Computed values

Within SG4, W₂Al [I4/mmm, No. 139] (remark: doubtful: the average over energy may be far from the value at the Fermi level itself, and can even change the other way) is found to have a density of states N(E) averaged over approximately E_F ± 0.4 eV of 0.631 states/eV per atom.
Within DFT-PBEsol, ordered Mg₀.₂Hg₀.₄Zn₀.₄S [R3m, No. 160] is found to have a cell volume per atom of 22.2 A^3/atom.
Within HSE06+D3(BJ), LiHgI3 [C2/m] (remark: without LO-TO splitting) is found to have a maximum zone-center phonon frequency (no LO-TO splitting) of 265 cm⁻¹.
Sc₂GeTe [P6₃/mmc, No. 194] was studied in DFT-HSE06, where its bulk modulus B_0 equals 74 GPa.
Ti₃TaZn₂ [P3̄m1, No. 164] was studied in DFT-HSE06, where its heat of formation equals -0.04 eV/atom.
ordered LiMg₀.₅Cd₀.₅N [R3m, No. 160] was studied in DFT-PBEsol, where its heat of formation equals -0.37 eV/atom.
Within PBEsol+SOC, HfVSi₂O₇ [C2, No. 5] (at a pressure of 4.5 GPa) is found to have a net magnetic moment μ of 0.27 μB per atom.
Within N12, VWP2 [Pmc21] is found to have a density of states N(E) averaged over approximately E_F ± 0.2 eV of 0.564 states/eV per atom.
Within revTPSS, La₂Au [R3̄m, No. 166] is found to have a density of states N(E) averaged over approximately E_F ± 0.2 eV of 1.562 states/eV per atom and an average Fermi velocity of 2.610 10⁵ m/s.
Within DFT-PBEsol, strontium carbonate [Ama2, No. 40] is found to have an electron effective mass m* of 0.81 mₑ.
Within DFT-PBEsol, Ti₄V₂C₃ [P31m, No. 157] (remark: without LO-TO splitting) is found to have a maximum zone-center phonon frequency (no LO-TO splitting) of 682 cm⁻¹.
Cr₂Mn₃Al [P4/mmm, No. 123] was studied in MS-B86bl, where its calculated VBM–CBM gap equals 0.00 eV.